Simulation summary

[LDA] trigonal Nb2SSeTe2 in P3m1, lattice parameters set to Mo2SSeTe2 values: density of states within about 0.4 eV of the Fermi energy = 0.907 states/eV per atom
[PBEsol] tetragonal Ti8AgAuAl6 in I4/mmm, lattice parameters set to Ti8AgAuGa6 values: density of states within about 0.4 eV of the Fermi energy = 0.880 states/eV per atom
[HSE06] rhombohedral Cm3CdO4 in R-3m (remark: doubtful): density of states within about 0.4 eV of the Fermi energy = 0.260 states/eV per atom
[r2SCAN] CaOsFeO6 in P-31m, on the lattice of BaOsFeO6: density of states within about 0.4 eV of the Fermi energy = 0.464 states/eV per atom, spin polarization ratio near the Fermi energy = -40.52 %, largest on-site spin moment = 2.259 μB
[HSE06] rhombohedral Ba4AgAu2Bi in R3m, ordered R3m structure with 75% unlike-atom pairs: density of states within about 0.4 eV of the Fermi energy = 0.517 states/eV per atom
[WC] tetragonal ScCoC in P42/mmc, FM ordering: density of states within about 0.4 eV of the Fermi energy = 0.653 states/eV per atom, spin polarization ratio near the Fermi energy = -8.12 %
[PBEsol] tetragonal Cu12Zn3Sn in P4/mmm: density of states within about 0.4 eV of the Fermi energy = 0.288 states/eV per atom
[LDA] cubic CaRhAs in P213: density of states within about 0.4 eV of the Fermi energy = 0.340 states/eV per atom
[PBEsol] cubic PtSbS in P213, pressure: 6 GPa: density of states within about 0.4 eV of the Fermi energy = 0.410 states/eV per atom
[r2SCAN] BeTl2GeTe4 in I-42m, I-42m order with 33% unlike pairs: density of states within about 0.4 eV of the Fermi energy = 0.269 states/eV per atom, relative energy taking the I-42m atomic ordering with 100% unlike-species pairs as zero = 47.40 meV atom⁻¹
[r2SCAN] Fe2Co2Ni5Au3 in Cm: density of states within about 0.4 eV of the Fermi energy = 0.726 states/eV per atom, spin polarization ratio near the Fermi energy = -61.43 %, largest on-site spin moment = 3.223 μB
[vdW-DF-cx] TiNb3S4Se4 in P3m1: density of states within about 0.4 eV of the Fermi energy = 0.637 states/eV per atom, largest on-site spin moment = 0.002 μB
[r²SCAN+SOC] rhombohedral BaCa3Rh6Cu2 in R3m: density of states within about 0.4 eV of the Fermi energy = 0.868 states/eV per atom
[r2SCAN] cubic dichromium phosphide (Cr2P) in Fm-3m: density of states within about 0.4 eV of the Fermi energy = 0.680 states/eV per atom, spin polarization ratio near the Fermi energy = -40.55 %, largest on-site spin moment = 2.930 μB
[PBEsol] trigonal Ga4N2PAs in P3m1, ordered P3m1 structure with 40% unlike-atom pairs: density of states within about 0.4 eV of the Fermi energy = 0.093 states/eV per atom
[PBEsol] tetragonal Sr2HgSn in P4/mmm, ordered P4/mmm structure with 67% unlike-atom pairs: density of states within about 0.4 eV of the Fermi energy = 0.442 states/eV per atom, energy relative to the Fm-3m ordering = 52.16 meV atom⁻¹